Calculated properties

We ran MACE-MPA-0 (machine-learned potential) on FeSi$_{2}$ (space group P6/mmm, #191) and found that its energy relative to the Cmce phase is 676.9 meV/atom.
We ran RPA@r2SCAN on Br (space group I4/mmm) and found that its energy relative to the Cmce phase is 350.0 meV/atom.